Calculated properties

Within HSE06 hybrid DFT, ScMgNiIn in F-43m, No. 216 is found to have a V/N of 17.3 Å^3/atom. Within r2SCAN meta-GGA, Rh3AlBi2 in P6_3/mcm, No. 193 is found to have a V/N of 20.1 Å^3/atom. InSn in I4_1md, No. 109 was studied in DFT (PBEsol), where its V/N equals 26.7 Å^3/atom. Within HSE06 hybrid DFT, TiSn5O12 in Pc is found to have a V/N of 11.8 Å^3/atom.